First-principles data

| compound | space group | system | theory | net moment [μB/atom] |
|---|---|---|---|---|
| PdCo₂Sc₃ | P4/mmm, no. 123 | (1 1 0) face, 8.9 Å thick film | DFT-PBEsol | 0.00 |